compound & system & theory & remark & ΔE_B(O 1s, initial state) with respect to the pristine-film O average [eV] & O 1s binding energy shift in the initial-state approximation, relative to the same atom without the defect [eV] \\
\hline
amorphous InGaZnO4 of low density (5.24 g/cm³) & O atom (bonded to 2 Ga and 1 Zn; 2.96 Å from the defect) at an O vacancy holding two H (charge +2; as one H on metal and a hydroxyl; the missing O was bonded to 2 Ga and 2 Zn; nearest metals Ga at 1.8 Å, Ga at 1.9 Å, Zn at 2.6 Å, Zn at 3.4 Å and Zn at 3.6 Å) & DFT (r2SCAN) & not checked against measurements; a learned potential made the glass; includes a lasting rearrangement of the glass; without the cell's charged background, about 0.2 eV higher per unit of positive charge; with the core hole its sign may differ & 0.52 & 0.13 \\
In-Zn-O in the amorphous phase (In:Zn at. ratio 1:5) & O atom (bonded to 4 Zn; 1.93 Å from the defect) at interstitial H (charge +1; as a hydroxyl; nearest metals Zn at 2.5 Å, Zn at 2.5 Å, Zn at 2.5 Å, Zn at 2.6 Å and Zn at 2.7 Å) & DFT (r2SCAN) & not checked against measurements; a learned potential made the glass; without the cell's charged background, about 0.2 eV higher per unit of positive charge; with the core hole its sign may differ & 0.56 & 0.23 \\
amorphous mixed oxide of indium, gallium and zinc in the atomic proportions 2:1:1 & O atom (bonded to 1 In, 1 Ga and 1 Zn; 2.52 Å from the defect) at interstitial H (charge -1; as a hydroxyl; nearest metals Ga at 2.3 Å, Zn at 2.5 Å, In at 2.7 Å, In at 2.8 Å and Zn at 2.8 Å) & DFT (r2SCAN) & not checked against measurements; a learned potential made the glass; it may ionize in a larger cell; metals trap two of the electrons, and in HSE06 such forms are almost never as stable as charge +1; includes a lasting rearrangement of the glass; without the cell's charged background, about 0.2 eV higher per unit of positive charge; with the core hole its sign may differ & -0.35 & 0.13 \\